Task: estimate the r2SCAN meta-GGA result for W on the Si site at the (103)[010] symmetric tilt grain boundary in C11b WSi2 (most stable site, 1 antisite per 1.00 nm²).
Answer: shortest W-Si distance from the antisite atom 2.54 Å, shortest W-W distance from the antisite atom 2.62 Å, Bader charge of the W antisite atom 0.31 e and Voronoi volume of the W antisite atom 14.0 Å³